Simulation summary

When BaMgCr2O8 (P-3m1) is calculated with DFT-r2SCAN (remark: has imaginary modes), the softest phonon mode frequency (negative if unstable) is -26 cm⁻¹, the high-frequency edge of the phonon DOS is 1046 cm⁻¹ and the highest zone-center longitudinal optical phonon frequency is 1030 cm⁻¹.

When HgKRb₂F₆ (P1̄, no. 2) is calculated with DFT-r2SCAN (remark: has imaginary modes), the softest phonon mode frequency (negative if unstable) is -16 cm⁻¹.

When Bi₄GdO₈ (Cm, no. 8) is calculated with DFT-r2SCAN (remark: has imaginary modes), the softest phonon mode frequency (negative if unstable) is -505 cm⁻¹.

We ran DFT-r2SCAN on AgSbS₂O₈ (R3̄, no. 148) (remark: has imaginary modes) and found that its softest phonon mode frequency (negative if unstable) is -115 cm⁻¹, its high-frequency edge of the phonon DOS is 1271 cm⁻¹ and its highest zone-center longitudinal optical phonon frequency is 1271 cm⁻¹.

When VCo₃Se₄ (R3m, no. 160) is calculated with DFT-r2SCAN (remark: has imaginary modes), the softest phonon mode frequency (negative if unstable) is -17 cm⁻¹, the high-frequency edge of the phonon DOS is 353 cm⁻¹ and the highest zone-center longitudinal optical phonon frequency is 339 cm⁻¹.

We ran r2SCAN+rVV10 on Sb (Pm3̄m, no. 221) (remark: has imaginary modes) and found that its softest phonon mode frequency (negative if unstable) is -120 cm⁻¹ and its high-frequency edge of the phonon DOS is 156 cm⁻¹.

We ran DFT-r2SCAN on cubic GaLaO₃ (remark: has imaginary modes) and found that its softest phonon mode frequency (negative if unstable) is -202 cm⁻¹, its high-frequency edge of the phonon DOS is 799 cm⁻¹ and its highest zone-center longitudinal optical phonon frequency is 716 cm⁻¹.

We ran DFT-r2SCAN on SnTi₃O₈ (Immm, no. 71) (remark: has imaginary modes) and found that its softest phonon mode frequency (negative if unstable) is -93 cm⁻¹, its high-frequency edge of the phonon DOS is 813 cm⁻¹ and its highest zone-center longitudinal optical phonon frequency is 798 cm⁻¹.

We ran r2SCAN+rVV10 on ZrGa₂F₆ (C2/m, no. 12) (remark: has imaginary modes) and found that its softest phonon mode frequency (negative if unstable) is -41 cm⁻¹, its high-frequency edge of the phonon DOS is 616 cm⁻¹ and its highest zone-center longitudinal optical phonon frequency is 616 cm⁻¹.

We ran r2SCAN+U on FeBi₂SbO₈ (Cmmm, no. 65) (remark: has imaginary modes) and found that its softest phonon mode frequency (negative if unstable) is -236 cm⁻¹.

When SnCuLaS₃ (P2₁/m, no. 11) is calculated with DFT-r2SCAN (remark: has imaginary modes), the softest phonon mode frequency (negative if unstable) is -16 cm⁻¹, the high-frequency edge of the phonon DOS is 305 cm⁻¹ and the highest zone-center longitudinal optical phonon frequency is 305 cm⁻¹.

When BiO2 (Pnna) is calculated with DFT-r2SCAN (remark: has imaginary modes), the softest phonon mode frequency (negative if unstable) is -19 cm⁻¹ and the high-frequency edge of the phonon DOS is 678 cm⁻¹.